DFT results

formula	case	functional	remark	initial-state contribution to the Ag 3d core-level shift relative to substitutional Ag on the Zr site in charge state -3 [eV]
monoclinic zirconium dioxide	Ag on the Zr site, charge -1, atom: Ag with 4 O at 1.96 to 2.04 Å, part of the defect	r2SCAN ΔSCF	such values missed their lab check, which had only other elements	5.95